First-principles data

DFT-r2SCAN run on LaMg₂N₂ (space group P3̄m1, #164) finished: average Bader charge of La = 1.28 e, average Bader charge of Mg = 1.64 e, average Bader charge of N = -2.28 e